Computed values

compound, case, theory, remark, result
Ge solute at the (10-11)[1-210] symmetrical tilt grain boundary in hcp Ru, areal solute density 1/0.66 nm⁻², RPBE, only its sign in r2SCAN was checked against measurements, Rice-Wang change in the work of separation per solute atom (negative if embrittling) (solute at its most stable site on either fracture surface) -1.31 eV
interstitial B at the Σ5 (310)[001] symmetric tilt grain boundary in θ-CuAl2, areal solute density 1/0.91 nm⁻², RPBE, not checked against measurements, Rice-Wang change in the work of separation per solute atom (negative if embrittling) (solute at its most stable site on either fracture surface) -0.09 eV
Cu at the Σ5 (001) twist GB in bcc Mo, areal solute density 1/0.99 nm⁻², DFT (r2SCAN), only its sign was checked against measurements, Rice-Wang change in the work of separation per solute atom (negative if embrittling) (solute at its most stable site on either fracture surface) -0.77 eV; change in the work of separation per area (solute at its most stable site on either fracture surface) -0.12 J/m²
Ti at the coincidence interface of Cu(111) with O-terminated α-quartz SiO2(0001), "one solute atom per 0.66 nm², matched at 4:1 surface cells, rotated by 0°, SiO2 strained by 2.8% and 2.8%", DFT-PBEsol, "the same calculation in r2SCAN missed its lab check; an idealized interface, with no sites tried inside the SiO2; the conductor would break within itself first; the bare oxygen-rich face may have a lower form", Rice-Wang change in the work of separation per solute atom (negative if embrittling) (solute on the Cu fracture surface) 2.66 eV
Cu-decorated Mo(110)–bcc Ta(110) coincidence interface, "1 solute per 0.63 nm², 9:8 surface unit cell match, twist angle 19.5°, Ta strain 1.1% and 1.1%", DFT (r2SCAN), "this method missed its lab check; an idealized interface, with no sites tried inside the Ta; an atom of the conductor has entered the other material", Rice-Wang change in the work of separation per solute atom (negative if embrittling) (solute on the Ta fracture surface) -1.37 eV; change in the work of separation per area (solute on the Ta fracture surface) -0.35 J/m²
Bi at the Σ11 (113)[1-10] symmetric tilt grain boundary in fcc Cu, one solute atom per 0.85 nm², DFT-PBEsol, only its sign in r2SCAN was checked against measurements, Rice-Wang change in the work of separation per solute atom (negative if embrittling) (solute at its most stable site on either fracture surface) -2.35 eV
interstitial N at the Si-terminated CoSi₂(111)/Ta-terminated WC-type TaN(0001) coincidence interface, "1 solute per 0.86 nm², 7:12 surface unit cell match, twist angle 10.9°, TaN strain -2.2% and -2.2%", DFT-PBEsol, "the same calculation in r2SCAN missed its lab check; an idealized interface, with no sites tried inside the TaN; the conductor would break within itself first", Rice-Wang change in the work of separation per solute atom (negative if embrittling) (solute on the TaN fracture surface) -1.54 eV
interstitial N at the metastable form of the coincidence interface of RuAl(110) with O-terminated α-quartz SiO2(0001), "1 solute per 1.26 nm², 10:6 surface unit cell match, twist angle 0°, SiO₂ strain 1.1% and -1%", DFT (r2SCAN), "this method missed its lab check; an idealized interface, with no sites tried inside the SiO2; the partner has distorted; the clean interface may be only metastable; may not be fully relaxed; the host has moments that may be an artifact; the interface was relaxed in a higher electronic state; the conductor would break within itself first; the fracture surfaces are metastable; the bare oxygen-rich face may have a lower form", Rice-Wang change in the work of separation per solute atom (negative if embrittling) (solute on the RuAl fracture surface) 0.33 eV; change in the work of separation per area (solute on the RuAl fracture surface) 0.04 J/m²
Cu substituting for Sc at the Σ5 (210)[001] symmetric tilt grain boundary in L12 Al3Sc, one solute atom per 1.12 nm², RPBE, not checked against measurements, Rice-Wang change in the work of separation per solute atom (negative if embrittling) (solute left where the cleavage finds it) 0.36 eV
P substituting for Co at the coincidence interface of Si-terminated CoSi2(111) with Ti(0001), "1 solute per 0.86 nm², 7:12 surface unit cell match, twist angle 10.9°, Ti strain -2.2% and -2.2%", RPBE, "the same calculation in r2SCAN missed its lab check; an idealized interface, with no sites tried inside the Ti; the partner has distorted; the fracture surfaces are metastable; the interface was relaxed in a higher electronic state; the conductor would break within itself first", Rice-Wang change in the work of separation per solute atom (negative if embrittling) (solute on the CoSi2 fracture surface) -1.17 eV
tetragonal-phase WSi₂(110) / TiN(111) (Ti-terminated) coincidence interface containing interstitial B, "1 solute per 0.71 nm², 4:9 surface unit cell match, twist angle 0.2°, TiN strain 1.2% and 0.4%", DFT-PBEsol, "the same calculation in r2SCAN missed its lab check; an idealized interface, with no sites tried inside the TiN; the conductor would break within itself first", Rice-Wang change in the work of separation per solute atom (negative if embrittling) (solute on the TiN fracture surface) 0.29 eV
S substituting for W at the coincidence interface of tetragonal WSi2(110) with Si-terminated 3C-SiC(111), "one solute atom per 0.71 nm², matched at 4:9 surface cells, rotated by 0.2°, SiC strained by -1.7% and -2.5%", DFT-PBEsol, "the same calculation in r2SCAN missed its lab check; an idealized interface, with no sites tried inside the SiC; includes a transfer of charge that parted faces wouldn't have", Rice-Wang change in the work of separation per solute atom (negative if embrittling) (solute on the SiC fracture surface) -3.29 eV
substitutional P on the Ir site at the Σ3 (111)[1-10] symmetric tilt grain boundary of CsCl-type IrAl, areal solute density 1/0.62 nm⁻², DFT-PBEsol, not checked against measurements; the fracture surfaces are metastable, Rice-Wang change in the work of separation per solute atom (negative if embrittling) (solute left where the cleavage finds it) -2.15 eV
Cl substituting for Al at the Σ3 (112)[1-10] symmetric tilt grain boundary in CsCl-type NiAl, one solute atom per 0.80 nm², DFT-PBEsol, not checked against measurements, Rice-Wang change in the work of separation per solute atom (negative if embrittling) (solute at its most stable site on either fracture surface) -4.05 eV
tetragonal-phase MoSi₂(110) / TiN(111) (Ti-terminated) coincidence interface containing interstitial O, "1 solute per 0.71 nm², 4:9 surface unit cell match, twist angle 0.1°, TiN strain 0.9% and 0.6%", DFT (r2SCAN), "this method missed its lab check; an idealized interface, with no sites tried inside the TiN; the conductor would break within itself first", Rice-Wang change in the work of separation per solute atom (negative if embrittling) (solute on the TiN fracture surface) -2.95 eV; change in the work of separation per area (solute on the TiN fracture surface) -0.67 J/m²
Cu at the coincidence interface between Rh(111) and bcc Ta(110), "1 solute per 0.75 nm², 6:5 surface unit cell match, twist angle 19.5°, Ta strain -0.4% and -2.4%", RPBE, "the same calculation in r2SCAN missed its lab check; an idealized interface, with no sites tried inside the Ta; the conductor would break within itself first", Rice-Wang change in the work of separation per solute atom (negative if embrittling) (solute on the Rh fracture surface) -0.21 eV